First-principles data

[DD-r2SCAN] rutile SnO2 in P42/mnm, Mn migration by the interstitial mechanism, path: the lowest for long-range travel along one line, charge +2 (remark: the supercell may bias an open shell's anisotropy; not checked against measurements): dE_m/dε for in-plane biaxial strain, (001) plane (ε > 0 in tension) = -8 meV/%, change in migration barrier per unit tensile strain, uniaxial stress along [100] = -2 meV/%
[DFT-r2SCAN] C-type Y2O3, V_{Y}-mediated Fe_{Y} diffusion, path: the lowest for long-range travel, charge -3 (remark: a rival form or path lies close; the supercell may bias an open shell's anisotropy; not checked against measurements): strain derivative of the migration barrier for biaxial strain in the (001) plane (tensile positive), minimum over orientations = -84 meV/%, dE_m/dε for in-plane biaxial strain, (001) plane (ε > 0 in tension, max. over orientations) = 183 meV/%, (∂Em/∂ε)_min over orientations, uniaxial stress along [110], tension positive = -98 meV/%, largest (most positive) strain coefficient of the migration energy among orientations, under uniaxial tension along [110] = 108 meV/%
[DFT-r2SCAN] wurtzite ZnO, Ni diffusing interstitially, path: the lowest for long-range travel within one plane, charge +2 (remark: a rival form or path lies close; the supercell may bias an open shell's anisotropy; not checked against measurements): dE_m/dε for in-plane biaxial strain, (001) plane (ε > 0 in tension) = -41 meV/%, (∂Em/∂ε)_min over orientations, uniaxial stress along [100], tension positive = -24 meV/%, largest (most positive) strain coefficient of the migration energy among orientations, under uniaxial tension along [100] = 8 meV/%
[DFT-PBEsol] alpha-quartz GeO2 in P3121, Ni migration by the interstitial mechanism, path: the lowest for long-range travel along one line, charge +2 (remark: a rival form or path lies close; the supercell may bias an open shell's anisotropy; not checked against measurements): dE_m/dε for in-plane biaxial strain, (001) plane (ε > 0 in tension) = -12 meV/%, (∂Em/∂ε)_min over orientations, uniaxial stress along [100], tension positive = -17 meV/%, largest (most positive) strain coefficient of the migration energy among orientations, under uniaxial tension along [100] = 22 meV/%
[DFT-HSE06] cubic CaF2, Hf diffusing interstitially, path: the lowest for long-range travel, charge +2 (remark: a rival form or path lies close; the supercell may bias an open shell's anisotropy; not checked against measurements): strain derivative of the migration barrier for biaxial strain in the (001) plane (tensile positive), minimum over orientations = -161 meV/%, dE_m/dε for in-plane biaxial strain, (001) plane (ε > 0 in tension, max. over orientations) = -66 meV/%, (∂Em/∂ε)_min over orientations, uniaxial stress along [110], tension positive = -106 meV/%, largest (most positive) strain coefficient of the migration energy among orientations, under uniaxial tension along [110] = 71 meV/%